According to r2SCAN meta-GGA, D022 VNi3 (I4/mmm) has a phonon energy below which half of the resistivity at 77 K lies of 23 meV. According to r2SCAN meta-GGA, Y2Pd4P3 (I-4m2) has a phonon energy below which half of the resistivity at 77 K lies of 5.4 meV. According to r2SCAN meta-GGA, Tm₂Au₂Sn (P4₂/mnm) has a phonon energy below which half of the resistivity at 77 K lies of 7.3 meV. According to r2SCAN meta-GGA, BaNi₂Si₂ (Cmcm) has a phonon energy below which half of the resistivity at 77 K lies of 14 meV. At the r2SCAN meta-GGA level, Sc3SnC (Pm-3m) shows a phonon energy below which half of the resistivity at 77 K lies of 24 meV. According to r2SCAN meta-GGA, Ca₅YZn₆ (Cmmm) has a phonon energy below which half of the resistivity at 77 K lies of 8.8 meV. At the DFT (PBEsol) level, Sr₄Pd₅P₅ (Cmcm) shows a phonon energy below which half of the resistivity at 77 K lies of 14 meV. At the r2SCAN meta-GGA level, Ir₂ZnAl (P4/mmm) shows a phonon energy below which half of the resistivity at 77 K lies of 13 meV. According to r2SCAN meta-GGA, K (Im-3m) has a phonon energy below which half of the resistivity at 77 K lies of 8.4 meV. At the r2SCAN meta-GGA level, CsRu₂As₂ (I4/mmm) shows a phonon energy below which half of the resistivity at 77 K lies of 9.5 meV. At the r2SCAN meta-GGA level, L12 hafnium trialuminide shows a phonon energy below which half of the resistivity at 77 K lies of 14 meV. At the r2SCAN meta-GGA level, scandium digermanide (ScGe₂) (Cmcm) shows a phonon energy below which half of the resistivity at 77 K lies of 15 meV.